Calculations on an O vacancy with added H near the interface of amorphous SiO2 on amorphous InGaZnO4 (1.3 Å into the amorphous InGaZnO4 from interface 1) with HSE06 (remark: one site in one model; the passivant doesn't stay bonded at the defect) yield a total spin magnetization in charge state +1 of 0.00 μ_B, a nearest-neighbor distance of the H atom, to O, charge state +1 of 0.994 angstrom and an IAO charge on the hydrogen atom (q = +1) of 0.37 e.